According to LDA, Pb₅Se₆Zn (C2/m, no. 12) (remark: doubtful) has a mean electron effective mass of 0.17 electron masses.

According to GGA-PBEsol, Mg₆S₄SeTe (Cm, no. 8) has a mean electron effective mass of 0.22 electron masses.

According to vdW-DF3-opt1, Na2CdGeSe3S (Cm) has a mean electron effective mass of 0.41 electron masses.

According to r²SCAN, Ag₃Te₄V (P-43m, no. 215) (remark: doubtful) has a mean electron effective mass of 3.17 electron masses.

At the HSE06+D3(BJ) level, As₂S₂Se (R3m, no. 160) shows a mean electron effective mass of 0.23 electron masses.

At the rev-vdW-DF2 level, GeSe₂Zn (P3m1, no. 156) shows a mean electron effective mass of 0.24 electron masses.

At the LDA level, ordered Mg₀.₇₅Cd₀.₂₅Te₀.₇₅S₀.₂₅ (R3m, no. 160) shows a mean electron effective mass of 0.16 electron masses.

At the r²SCAN level, BeHgMgSe₃ (Imm2, no. 44) shows a mean electron effective mass of 0.16 electron masses.

At the AM05 level, CdGaInSe₂Te₂ (C2, no. 5) shows a mean electron effective mass of 0.12 electron masses.

According to GGA-PBEsol, HfO₆Pb₂Sn (R3, no. 146) (remark: doubtful: two programs disagree under PBEsol) has a mean electron effective mass of 1.16 electron masses.

According to r2SCAN+D3(BJ), ordered PtBr₀.₅Cl₂.₅I (Cm, no. 8) (remark: doubtful) has a mean electron effective mass of 0.51 electron masses.

According to vdW-DF3-opt2, K2CdZrO4 (I-4) has a mean electron effective mass of 0.58 electron masses.